DFT results

transition-state theory on r2SCAN+rVV10 (no better than guessing on published processes) gives the initial uptake of (2,4-dimethylpentadienyl)(ethylcyclopentadienyl)ruthenium with no inhibitor on bare cubic TaN(100), distorted versus amorphous SiO2 with 4.1 OH per nm² (precursor at 10 Pa) (remark: this method missed its lab check on sticking probabilities; first steps on ideal surfaces, not a film's selectivity; one patch of a glass that a learned potential made; the slab has a lower form; this approach missed its lab check on selectivity; uptake on SiO2 is rough; uptake on TaN(100) may be too high) a log10 of the uptake rate on TaN(100) over that on SiO2 (250 °C) of 7.1 and a log10 of the uptake rate on TaN(100) over that on SiO2 (350 °C) of 5.8.